formula	space group	case	theory	remark	result
zinc-blende GaP	F-43m	Pd on Ga's site, net spin 3 μB at charge 0 and 2 μB at charge -1	HSE06	the spin is unsure; such values missed their lab check	ΔE_rel at q = 0, initial geometry q = -1 0.21 eV; Huang–Rhys factor in charge state 0, starting from the geometry of charge state -1 13; effective phonon energy at charge 0, 0/-1 configuration coordinate 15 meV; ΔE_rel at q = -1, initial geometry q = 0 0.19 eV; Huang–Rhys factor in charge state -1, starting from the geometry of charge state 0 12; effective phonon energy at charge -1, 0/-1 configuration coordinate 14 meV
bixbyite In2O3	-	Os_In, charge +2, spin 3/2, on the In site with 6 O at a mean 2.18 Å, about S6 symmetry, nucleus: O with 4 In at 2.11 to 2.25 Å, 4.01 Å from the atom with the most spin, mean of 6 alike	HSE06	-	¹⁷O A_iso -0.62 MHz; electron–nuclear dipolar coupling constant T for ¹⁷O (A∥ = A_iso + 2T) -0.25 MHz; quadrupolar coupling constant χ of oxygen-17 1.75 MHz; electric field gradient asymmetry parameter 0.58; net spin within the atom's Voronoi cell 0.002 electrons; p-orbital spin population in the atom's PAW sphere 0.002 electrons